First-principles data

We ran r2SCAN on HSE06 geometries on the (Al_Si–Ni_i) defect complex in diamond cubic silicon (charge 0, spin 1/2, about Cs symmetry, nucleus: Si with 1 Ni at 2.31 Å, 3 Si at 2.34 to 2.37 Å and 1 Al at 2.56 Å, 2.31 Å from the atom with the most spin, mean of 2 alike) (remark: the isotropic part lacks core polarization) and found that its A_iso(²⁹Si) is -10.7 MHz and its anisotropic ²⁹Si hyperfine constant b (A∥ = a + 2b) is -11.3 MHz.